| compound | space group | case | theory | remark | result |
|---|---|---|---|---|---|
| TiCl4* → TiCl3* + Cl* on Si-terminated C54-TiSi2(111) with 17.6 H/nm² preadsorbed | - | slab cell with a surface area of 1.36 nm² | rev-vdW-DF2 | this method missed its lab check on clean surfaces' barriers; the layer has a lower arrangement that the search missed; the barrier may be too high, as the path starts above the reactants' lowest state; the surface itself rearranges; the search may have missed a lower arrangement of the layer; may include a further rebuilding of the surface; it binds differently on the clean surface | ΔΔE_TS (covered − clean, each vs. gas phase) 0.88 eV |
| clean AlN(10-10) | - | Hf atom (in C9H17HfN2; bonded to 2 N and 5 C, and to 2 N of the surface) of reacted HfCp(NMe2)3 (split into C9H17HfN2 (on Al and N) and C2H6N (on Al)), 0.59 nm⁻² coverage | r2SCAN ΔSCF on r2SCAN+rVV10 geometries | its lab check passed, but had no case like this; its calibration, in a metal, may not carry over; other products may be lower; less sure, as electrons probably drifted into a level that the hole pulls down; less sure for a transition metal in a compound | Hf 4f7/2 binding energy (referenced to the vacuum level of the adsorbate-free surface, calibrated to one measured line) 21.64 eV |
| I-doped wurtzite CdS (P6₃mc) with I on 2.78% of the S sites (5.5×10²⁰ cm⁻³) | - | neutral dopants in a periodic supercell, lattice constants fixed at the undoped r2SCAN+rVV10 values, without SOC | TASK on r2SCAN geometries | not checked against measurements | electron–dopant coupling strength (RMS matrix element × cell volume, Δk = 0.47 Å⁻¹, 0.85 eV from the CB edge) 61 eV Å³ |
| α-Ga2O3:Sn (R-3c) with Sn_Ga on 3.12% of Ga sites, 1.3×10²¹ cm⁻³ | - | periodic charge-neutral doping, pristine r2SCAN lattice constants | DFT (r2SCAN) | the same calculation in HSE06 missed its lab check | spin–orbit coupling (SOC) correction to the optical mass for rigid-band filling of the pure host to the same electron density 0.0 % |
| additional Cl atom in a-Ti37Al27C36 | - | averaged over supercells, no ZPE correction | DFT (r2SCAN) | not checked against measurements; a site's energy may be too low, if the glass itself settled; a most stable site has a host atom moved to another place, and a lower one may have been missed; the glass itself settled at a site, which makes this unsure; for H in metallic glasses such barriers are mostly above the measured ones; a learned potential made the glass | diffusion barrier 2.69 eV |
| clean (11-20)-oriented AlN surface | - | neutral B atom on Al's site, in-plane supercell area 1.07 nm² | RPBE//r2SCAN+rVV10 | r2SCAN+rVV10 missed its lab check | ΔE_seg, 5th atomic layer → surface layer (< 0 if favourable) -2.17 eV; segregation energy E(atomic layer 2) − E(atomic layer 5) -0.30 eV; segregation energy from the fifth to the third atomic layer (negative if favorable) -0.03 eV; segregation energy from the fifth atomic layer to the fourth atomic layer (negative if favourable) -0.07 eV |
| an extra Mg atom in amorphous Ru72B28 | - | relaxed from the largest voids, mean over sites | DFT (r2SCAN) | not checked against measurements; a learned potential made the glass | dissolution energy relative to bulk Mg 0.72 eV |
| isolated F adatom on Ru(10-10) | - | - | transition-state theory on RPBE with PBEsol's prefactor | the same calculation in r2SCAN+rVV10 missed its lab check on barriers; the program warned about an electronic state; the slab's magnetism may be an artefact; only a scale, as the barrier is under 3 kT | single-path hopping rate in the most favourable direction at 25 °C 9.9e+11 s⁻¹; single-path hopping rate in the most favourable direction at 100 °C 1.4e+12 s⁻¹; single-path hopping rate in the most favourable direction at 250 °C 2.1e+12 s⁻¹; single-path hopping rate in the most favourable direction at 400 °C 2.7e+12 s⁻¹ |
| gaseous LaCp2H | - | name: bis(cyclopentadienyl)hydridolanthanum | ωB97M-V//ωB97X-D3(BJ) | - | energy change on relaxation and rearrangement of the cation after vertical ionization -1.58 eV; E(anion, optimized) − E(anion, neutral geometry) -0.08 eV |
| wurtzite Al0.67Sc0.33N(0001) film sandwiched between Ti-terminated TiN(111) electrodes under short-circuit conditions | - | 8 cation planes thick, ordered alloy with zigzag chains of the rarer cation, rock-salt TiN strained to fit the film, single domain, with Al in place of the metal of the electrode's first plane at its top interface, at the bottom electrode | PBEsol on r2SCAN+rVV10 geometries | the same calculation in r2SCAN+rVV10 missed its lab check; the electrode is strained by up to 5.6%; an interface reacted; includes any change in the interface's bonding | change in electron Schottky barrier height on polarization reversal (P away from minus toward the electrode) -0.95 eV |
| interstitial O near the interface of amorphous HfO2 on amorphous SiO2 | - | 5.3 Å into the amorphous HfO2 from interface 1, bonded to 2 O at charge +2, bonded to 3 Hf at charge -2 | hybrid DFT (HSE06) | one site in one model; this method missed its lab check | isotropic 17O hyperfine parameter at the most spin-polarized atom in charge state -1 -57.8 MHz |
| rearranged form of fluorinated monoclinic HfO2(-111), with F, then modified (O replaced by 2 F: 0.8 per nm²) | - | recoil ejection of HfF3 from the surface, kick along the outward normal to the group HfF3 as a whole, which has 3 Hf-F bonds to the surface and whose Hf lies 1.07 Å below the highest atom, 1.31 nm² cell at 0 K, one trajectory after a recoil of 9.752 eV | r2SCAN molecular dynamics | may be off, as the trajectory didn't conserve energy well | displacement of the most displaced slab atom as the departing HfF3 clears the surface 0.68 Å |
| hydroxyl-terminated α-Al2O3(0001) at a bridging OH coverage of 15.3 nm⁻² | - | O atom (in a molecule with no bond to the surface; bonded to C; accepting 2 H bonds from O) of intact adsorbed tBuCOOH, 0.73 nm⁻² coverage | r2SCAN+rVV10 | - | internuclear distance of the oxygen-carbon bond 1.23 Å; shortest d(H···A) of the accepted O–H···A hydrogen bonds 1.84 Å; vertical position with respect to the top non-H surface atom prior to adsorption 2.6 Å |
| the aqueous equilibrium [Fe(C6H4O2)(H2O)4] + C6H4O2²⁻ ⇌ [Fe(C6H4O2)2(H2O)]²⁻ + 3 H2O | - | ligand, in any protonation state: catecholate | PBE0-D3(BJ)/SMD//B3LYP-D4 with 12 explicit outer waters | the same calculation in ωB97M-V/SMD missed its lab check; the method's mean absolute error on like measurements is 3.3 log units | log₁₀ K_bind (25 °C) 6.5 |
| splitting of Al(C2H5)3* into Al(C2H5)2* and C2H5* on the aluminum-terminated (001) face of theta-CuAl2 after preadsorption of 6.2 iodine atoms per square nanometer | - | slab cell with a surface area of 1.46 nm² | harmonic transition-state theory on RPBE//rev-vdW-DF2 | may be too fast, as any rise to the separated fragments isn't counted | log10 of the reactive sticking probability at 300 °C, assuming no blocking by the layer -26.7 |
| vacancy-compensated Nd-doped HfO2 in the antipolar Pbca structure, 6.25% Nd on cation sites, 1.56% V_O on O sites | - | lattice-matched to the polar phase's (001) plane under 0% biaxial strain, own minimum-energy orientation, cation disorder from a single Hf30Nd2O63 SQS | DFT (r2SCAN) | not checked against measurements | minimum pseudocubic lattice parameter 5.054 Å; middle pseudocubic lattice parameter 5.094 Å; pseudocubic long-axis length 5.275 Å |
| zinc-blende InP | F-43m | N on P's site next to interstitial H, charge 0, spin 1/2, about C3v symmetry, nucleus: In with 4 P at 2.55 to 2.56 Å, 4.07 Å from the atom with the most spin, mean of 3 alike | DD-PBE0 on HSE06 geometries | the isotropic part lacks core polarization | A_iso(¹¹⁵In) 168 MHz; axial hyperfine parameter b for indium-115 (with A∥ = a + 2b) 6.52 MHz |
| MoC (molybdenum carbide) | P-6m2 | solute In atoms, chemical-potential range limited by precipitation of the pure elements or by vacancies forming spontaneously, without other compounds as competing phases | RPBE on r2SCAN geometries | not checked against measurements | Q_int (equilibrium, Mo-rich, from the most stable site) 8.85 eV; Q_int (equilibrium, C-rich, from the most stable site) 9.22 eV |
| a-InZnO (In:Zn = 1:5) | - | O atom (bonded to 2 In and 1 Zn; 3.42 Å from the defect) at an O vacancy holding one H (charge -1; as H on metal; the missing O was bonded to 1 In and 3 Zn; nearest metals Zn at 1.9 Å, Zn at 2.0 Å, Zn at 2.1 Å, In at 2.6 Å and Zn at 3.1 Å) | LAK on r2SCAN geometries | such values missed their lab check; a learned potential made the glass; metals trap two of the electrons, and in HSE06 such forms are almost never as stable as charge +1 | NQCC C_Q for ¹⁷O 5.00 MHz |
| Si | Fd-3m | Ca interstitial at the interstitial-type Frank partial dislocation, Burgers vector 1/3⟨111⟩, line along ⟨110⟩, fault plane (111), core structure: 5/7 ring, with every atom fourfold, one defect per 15.4 Å of line | DFT (r2SCAN) | this method missed its lab check | defect–dislocation binding energy for q = +2, positive for attraction 1.95 eV; defect–dislocation binding energy for q = +1, positive for attraction 2.23 eV |
| O dangling bond (backed by one Si) with added H near the interface of amorphous SiO2 on monolayer MoS2 | - | 1.5 Å from interface 1 on the amorphous SiO2 side | HISS | one site in one model; a lower structure may be missing; the same calculation in HSE06 missed its lab check | binding energy (positive if bound) relative to a free H atom, Fermi level at the VBM of monolayer MoS2 5.71 eV; binding energy relative to a free H atom, positive if bound, Fermi level at the gap center of 1L MoS2 4.64 eV; Eb (>0 bound, free H atom reference) with EF at the CBM of ML MoS2 3.57 eV |
| clean NiSi(010) surface (indexed in Pnma with b as the shortest axis) | - | C atom (bonded to H, C and Co, and to Si of the surface) of intact adsorbed dicobalt hexacarbonyl tert-butylacetylene, 0.44 nm⁻² coverage | r2SCAN ΔSCF on r2SCAN+rVV10 geometries | not checked against measurements; the thin slab distorts; the surface is metastable, as it has a lower form; partly dissociated, with a bond stretched by over 18%; a bond of the surface opens | core-level C 1s binding-energy shift (relative to C bonded to H, C and 2 Co in gaseous CCTBA, after adding the adsorbate-free surface's work function) -2.56 eV; initial-state part of the C 1s shift (relative to C bonded to H, C and 2 Co in gaseous CCTBA, after adding the adsorbate-free surface's work function) -0.67 eV; final-state (screening) part of the C 1s shift (relative to C bonded to H, C and 2 Co in gaseous CCTBA, after adding the adsorbate-free surface's work function) -1.89 eV |
| a-SiO2 between two TaN(001) contacts (4.0 extra O/nm²) | - | O atom (bonded to 1 Si at 1.60 Å and 1 Ta at 1.88 Å with an angle of 176°; 3.1 Å from the defect's centre; 1.8 Å into the amorphous SiO2 from the electrode's outer plane) at O on N's site (in the electrode's outer plane) in a stack | r2SCAN ΔSCF | atoms' shifts narrowly missed their lab check; one small model of the interface; the oxide's binding energies are probably too high | O 1s XPS peak position in binding energy (EF = 0, calibrated to one measured peak) 530.97 eV |
| cubic Y2O3 | Ia-3 | Ge on Y's site next to Zr on Y's site, charge +1, spin 1/2, on the Y site with 6 O at a mean 2.28 Å and the Y site with 6 O at a mean 2.28 Å, about C1 symmetry, nucleus: O with 3 Y at 2.23 to 2.26 Å and 1 Ge at 2.46 Å, 2.46 Å from the atom with the most spin | PBEsol on HSE06 geometries | this charge is never the stable one | isotropic hyperfine interaction with the oxygen-17 nucleus -42.9 MHz; uniaxial hyperfine constant b of the oxygen-17 nucleus (A∥ = a + 2b) -13.8 MHz; ¹⁷O quadrupole coupling constant -1.64 MHz; Voronoi atomic spin population ρ 0.101 electrons |